Computed values

## Hf₃TeS₅ (space group P31m)
rev-vdW-DF2 results
lowest Γ-point phonon frequency excluding acoustic modes (imaginary reported as negative): 56.47 cm^-1